## α-quartz SiO2(10-10) at 7.6 vicinal silanol groups/nm², etch step (*O)3SiF + HF(g) → (*O)2SiF2 + *OH (HF breaking the Si-O back bond, with a neighbouring group of the surface as the proton's relay), 1.31 nm² slab model
transition-state theory on HSE06-D3(BJ)//r2SCAN+rVV10 with a CCSD(T) cluster correction results
remark: r2SCAN+rVV10 missed its lab check on barriers
log10 of the forward rate per vacant site (s⁻¹) from the gas at a reactant partial pressure of 1 Torr and 25 °C: -21.6
log10 of the forward rate per vacant site (s⁻¹) from the gas at a reactant partial pressure of 1 Torr and 250 °C: -11.6
log10 of the forward rate per vacant site (s⁻¹) from the gas at a reactant partial pressure of 1 Torr and 600 °C: -6.2
decadic logarithm of the barrier-crossing rate constant in s⁻¹ from the adsorbed state at 25 °C: -21.1
decadic logarithm of the barrier-crossing rate constant in s⁻¹ from the adsorbed state at 250 °C: -6.9
decadic logarithm of the barrier-crossing rate constant in s⁻¹ from the adsorbed state at 600 °C: 0.6

## Si(110), with one F on each top Si atom, etch step (*Si)SiF3 + Cl(g) → *Si• + SiClF3(g) (Cl• breaking the last Si-Si back bond; once the site has reacted with 2 F2), 1.25 nm² cell
transition-state theory on HSE06-D3(BJ)//r2SCAN+rVV10 with a ωB97M-V cluster correction results
remark: r2SCAN+rVV10 missed its lab check on barriers; a barrierless path may exist; semilocal DFT tends to lower or remove radicals' barriers; without the halogen atom's spin-orbit coupling
base-10 logarithm of the forward rate per unoccupied site in s⁻¹, from the gas at 1 Torr, 25 °C: -2.2
base-10 logarithm of the forward rate per unoccupied site in s⁻¹, from the gas at 1 Torr, 250 °C: 0.7
base-10 logarithm of the forward rate per unoccupied site in s⁻¹, from the gas at 1 Torr, 600 °C: 2.2

## hydroxylated rutile-SnO2(110) carrying 4.7 terminal OH nm⁻² and 4.7 bridging OH nm⁻², reaction O-SnMe3* + H2O → O-SnMe2(OH)* + CH4 (co-reactant's ligand exchange; following O-H* + SnMe4 → O-SnMe3* + CH4; the grafted Sn is bonded to one O of the surface), lateral cell area of 1.29 nm²
transition-state theory on RPBE//r2SCAN+rVV10 results
remark: r2SCAN+rVV10 missed its lab check on barriers; other bonds change too; sensitive to the slab's thickness
log10 of the rate in s⁻¹ per unoccupied site for gas-phase reactant at 1 Torr crossing the barrier at 100 °C: -15.7
log10 of the rate in s⁻¹ per unoccupied site for gas-phase reactant at 1 Torr crossing the barrier at 200 °C: -12.2
log10 of the rate in s⁻¹ per unoccupied site for gas-phase reactant at 1 Torr crossing the barrier at 300 °C: -9.8
log10 of the rate in s⁻¹ per unoccupied site for gas-phase reactant at 1 Torr crossing the barrier at 400 °C: -8.2
log k (base 10, s⁻¹) referenced to the adsorbed state, T = 100 °C: -7.6
log k (base 10, s⁻¹) referenced to the adsorbed state, T = 200 °C: -3.5

## Si0.5Ge0.5(100), with OH on each dimer's Si and H on its Ge, on alternate sides of the row, etch step (*GeH)(*Si)2Si(OH) + HF(g) → (*Si)2SiF(OH) + *GeH2 (HF breaking the Si-Ge dimer bond), at a site where one Si atom starts bonded to O at 1.66, Si at 2.35, Si at 2.37, Ge at 2.47 Å, 1.22 nm² cell
transition-state theory on HSE06-D3(BJ)//r2SCAN+rVV10 results
remark: r2SCAN+rVV10 missed its lab check on barriers; one random arrangement of the alloy
base-10 logarithm of the forward rate per unoccupied site in s⁻¹, from the gas at 1 Torr, 250 °C: -7.1
base-10 logarithm of the forward rate per unoccupied site in s⁻¹, from the gas at 1 Torr, 600 °C: -3.0
common logarithm of the elementary-step rate constant in s⁻¹ at 25 °C, referenced to the adsorbed state: -14.8
common logarithm of the elementary-step rate constant in s⁻¹ at 250 °C, referenced to the adsorbed state: -2.9
common logarithm of the elementary-step rate constant in s⁻¹ at 600 °C, referenced to the adsorbed state: 3.4

## β-Si3N4(0001) surface with 6.0 NH2/nm² and 6.0 NH/nm², reaction B-N-H* + SiH2Cl2 → B-N-SiH2Cl* + HCl (next cycle's ligand exchange; following N-H* + BCl3 → N-BCl2* + HCl and then N-BCl2* + NH3 → N-BCl(NH2)* + HCl and then N-BCl(NH2)* + NH3 → N-B(NH2)2* + HCl; the grafted B is bonded to one NH of the surface), lateral cell size 1.50 nm²
transition-state theory on rev-vdW-DF2//r2SCAN+rVV10 results
remark: r2SCAN+rVV10 missed its lab check on barriers; the products lie above the transition state
log10 of the gas-surface reaction rate per available site (s⁻¹) at a reactant partial pressure of 1 Torr and 100 °C: 2.0
log10 of the gas-surface reaction rate per available site (s⁻¹) at a reactant partial pressure of 1 Torr and 200 °C: 1.7
log10 of the gas-surface reaction rate per available site (s⁻¹) at a reactant partial pressure of 1 Torr and 300 °C: 1.6
log10 of the gas-surface reaction rate per available site (s⁻¹) at a reactant partial pressure of 1 Torr and 400 °C: 1.5
decadic logarithm of the unimolecular rate constant (s⁻¹) for reaction of the adsorbed complex at 100 °C: 6.5
decadic logarithm of the unimolecular rate constant (s⁻¹) for reaction of the adsorbed complex at 200 °C: 7.8

## Ge(100)-(2×1), with one SH and one H on each dimer, and every SH on the same side of the row, etch step (*Ge)2(*GeH)Ge(SH) + H2O(g) → (*Ge)2Ge(OH)(SH) + *GeH2 (H2O breaking the Ge-Ge dimer bond), at a site where one Ge atom starts bonded to S at 2.26, Ge at 2.45, Ge at 2.46, Ge at 2.50 Å, 1.28 nm² cell
transition-state theory on RPBE//r2SCAN+rVV10 results
remark: r2SCAN+rVV10 missed its lab check on barriers
base-10 logarithm of the forward rate per unoccupied site in s⁻¹, from the gas at 1 Torr, 25 °C: -22.4
base-10 logarithm of the forward rate per unoccupied site in s⁻¹, from the gas at 1 Torr, 250 °C: -12.0
base-10 logarithm of the forward rate per unoccupied site in s⁻¹, from the gas at 1 Torr, 600 °C: -6.3

## diamond(001) (2×1), H-covered apart from the site, reaction H(g) + NH2* → NH* + H2(g) (abstraction by a radical) at a surface C atom, H on an adjacent C, 1.01 nm² surface cell
transition-state theory on RPBE//r2SCAN+rVV10 results
remark: r2SCAN+rVV10 missed its lab check on barriers
log10 of the rate in s⁻¹ per unoccupied site for gas-phase reactant at 1 Torr crossing the barrier at 700 °C: 4.7
log10 of the rate in s⁻¹ per unoccupied site for gas-phase reactant at 1 Torr crossing the barrier at 900 °C: 4.8
log10 of the rate in s⁻¹ per unoccupied site for gas-phase reactant at 1 Torr crossing the barrier at 1100 °C: 4.9

## 4H-SiC(000-1) slab whose top-layer C atoms are each capped with a single H, etch step (*Si)CH3 + H(g) → *Si• + CH4(g) (H• breaking the last C-Si back bond, from the C side; once the site has reacted with 2 H2), 0.98 nm² slab model
transition-state theory on RPBE//r2SCAN+rVV10 results
remark: r2SCAN+rVV10 missed its lab check on barriers; a lower path may exist; on the hexagonally stacked one of this polytype's two terraces; semilocal DFT tends to lower or remove radicals' barriers
log10 of the forward rate per vacant site (s⁻¹) from the gas at a reactant partial pressure of 1 Torr and 25 °C: 1.0
log10 of the forward rate per vacant site (s⁻¹) from the gas at a reactant partial pressure of 1 Torr and 250 °C: 2.9
log10 of the forward rate per vacant site (s⁻¹) from the gas at a reactant partial pressure of 1 Torr and 600 °C: 3.9

## adsorbate-free InP(110), etch step SOCl2(g) → 2 Cl (each on 1 In) + SO (on 1 In and 1 P) (SOCl2 breaking its S-Cl bond), A = 1.47 nm² per surface cell
transition-state theory on rev-vdW-DF2//r2SCAN+rVV10 results
remark: not checked against measurements; a lower path may exist
base-10 logarithm of the forward rate per unoccupied site in s⁻¹, from the gas at 1 Torr, 600 °C: 4.2